First-principles data

* ScPdNiGa (space group F-43m, No. 216), (110) surface plane, 4.3 Å thick: GGA-PBEsol electron work function 3.7 eV
* MnCo4Ni4 (space group I4/mmm, No. 139), (100) surface plane, 11.1 Å thick: GGA-PBEsol electron work function 4.6 eV